Computed values

| compound | system | functional | remark | result |
|---|---|---|---|---|
| a Si dangling bond (backed by two Si and one O) with As in place of the Si near the interface of HfO2/SiO2 on Si(001) | 0.5 Å into the Si from interface 4, the lower (001) face of Si against SiO2 | r²SCAN | one site in one model; not checked against measurements | passivation reaction energy (negative if exothermic) exchanging atoms with grey As and Si (Fermi level at mid-gap of Si) -0.05 eV |
| Si dangling bond (backed by two Si and one O) with As in place of the Si near the interface of SiO2 on Si0.75Ge0.25(001) strained to Si | d$_{int}$ = 0.8 Å (in Si$_{0.75}$Ge$_{0.25}$, from interface #2) | HSE06 | one site in one model; not checked against measurements | passivation reaction energy (negative if exothermic) exchanging atoms with grey As and Si (Fermi level at mid-gap of Si0.75Ge0.25) 0.01 eV |